Computed values

crystal  space group  method  calculated E_gap [eV]
Hg2CrF8  C2/m  DFT-HSE06  2.7